| Compound | Symmetry | Case | Functional | Longitudinal wave speed cL in a polycrystal [km s⁻¹] | vt (polycrystal) [km s⁻¹] | ΘD (elastic) [K] |
|---|---|---|---|---|---|---|
| Pt3Ni2Al | Cmmm, No. 65 | - | PBEsol | 4.821 | 2.426 | 342.5 |
| RhZn7 | Fm-3m, No. 225 | in the unit cell of RhPd7 | MACE-MPA-0 (machine-learned potential) | 3.652 | 1.834 | 246.8 |
| Ta2VFe3 | R-3m, No. 166 | - | PBEsol | 5.444 | 2.803 | 398.4 |
| Ba4Pd | Pm-3m, No. 221 | in the unit cell of Ba4Ni | MACE-MPA-0 (machine-learned potential) | 2.548 | 1.309 | 117.3 |
| Y2MnS4 | Fd-3m, No. 227 | - | PET-OMat-S (machine-learned potential) | 5.252 | 2.629 | 303.0 |
| LaPtSn | F-43m | - | MACE-MPA-0 (machine-learned potential) | 3.402 | 1.552 | 171.5 |
| Ta2Ni3PdAu2 | Ibam, No. 72 | Ibam-type order, 50% pairs of dissimilar atoms | PBEsol | 4.590 | 2.111 | 293.0 |
| Zn6InO8 | Fm-3m, No. 225 | - | MACE-MPA-0 (machine-learned potential) | 5.173 | 2.128 | 294.2 |
| CoNi4Cu2 | C2/m, No. 12 | - | r2SCAN | 5.813 | 3.018 | 455.0 |
| FePdS2 | P-6m2, No. 187 | in the unit cell of VPdS2 | r2SCAN | 5.031 | 2.718 | 358.9 |
| Be4FeGe | F-43m, No. 216 | - | optPBE-vdW | 6.603 | 3.506 | 559.6 |
| RhAl2 | Fm-3m, No. 225 | - | PET-MAD-S 1.6 (machine-learned potential) | 5.513 | 2.415 | 317.7 |
| Cr11Si5 | Pm-3m, No. 221 | - | MACE-MPA-0 (machine-learned potential) | 6.587 | 3.160 | 469.4 |
| cubic Li2S | - | - | PET-OMat-S (machine-learned potential) | 7.143 | 4.452 | 587.0 |
| FeCo3N | Pm-3m | - | PET-OMat-S (machine-learned potential) | 6.372 | 3.180 | 486.7 |
| NiAs-type CrS | - | in the unit cell of NbS | r2SCAN | 4.909 | 3.000 | 394.9 |
| TiScO3 | Pm-3m, No. 221 | - | PET-OMat-S (machine-learned potential) | 8.029 | 3.634 | 541.9 |
| inverse Heusler Fe2CoGe | - | - | MACE-MPA-0 (machine-learned potential) | 6.045 | 3.044 | 445.8 |
| Li3CoC4 | Immm, No. 71 | - | PBEsol | 7.113 | 4.252 | 655.3 |
| ScNi | Pm-3m, No. 221 | - | PET-OMAD-S (machine-learned potential) | 5.528 | 2.872 | 386.3 |
| antiperovskite Sc3InN | - | - | PET-OMat-S (machine-learned potential) | 6.639 | 4.128 | 518.0 |
| Co2CuAl | P4/mmm, No. 123 | - | PBEsol | 6.115 | 3.119 | 465.7 |
| Ni2Ag3 | I4/mmm, No. 139 | - | r2SCAN | 4.130 | 1.819 | 250.3 |
| TaRuFeTl | F-43m, No. 216 | - | MACE-MPA-0 (machine-learned potential) | 4.515 | 2.197 | 293.0 |